Q: What does r²SCAN+rVV10 give for an unsupported 5-cation-layer ZrO2 (101) slab cleaved from the tetragonal P42/nmc phase (2 adsorbed H2O per face per 45 Å² surface unit cell, indices based on a 3.6 × 3.6 × 5.2 Å unit cell) (remark: not checked against measurements)?
A: The average M–OH bond length for surface OH coordinated to 3 cations is 2.35 Å and the ⟨q_Bader⟩ of μ_3-OH at the surface is -0.70 e.